Computed values

We ran r²SCAN+rVV10 on polar orthorhombic (Pca21) ZrO₂ with Ge on 3.12% of the cation sites and Sn on 3.12% of the cation sites (fully relaxed, single Zr₃₀GeSnO₆₄ SQS) and found that its Q_Bader(Ge), mean is 2.51 e, its Q_Bader(Zr), mean is 2.69 e, its Q_Bader(Sn), mean is 2.59 e and its Q_Bader(O), mean is -1.34 e.